We ran r²SCAN on Co2O(PO4) (space group I41/amd) and found that its largest atom-resolved magnetic moment is 2.68 Bohr magnetons, its saturation magnetization is 0.00 T, its spin polarization ratio at the Fermi energy (absolute value) is 0.00 % and its min(E_non-FM) − EFM is -122 meV per magnetic atom.

We ran r²SCAN on Ba₂SrAl₂As₂P₂ (space group C2/c) and found that its calculated band gap is 1.47 eV.